| crystal | space group | method | energy of formation [eV/atom] |
|---|---|---|---|
| Ti4WPd3 | P4/mmm | r²SCAN | -0.41 |
| Ru2AuGa4 | I4/mmm | PET-OMat-S (machine-learned potential) | -0.15 |
| Cu₄As (copper arsenide) | I4/m | LDA | 0.07 |
| BiTlNa₂I₄Br₂ | P1 | r²SCAN | -1.17 |
| Sc-Ni-Bi compound Sc₂NiBi | Amm2 | HSE06 | -0.56 |
| IrB₂ (iridium boride) | Pmmn | r²SCAN | -0.12 |
| ordered MgSe₀.₄Te₀.₆ | I4̄m2 | HSE06 | -1.18 |
| Na6Al2AsP3 | Cm | vdW-DF-C09 | -0.53 |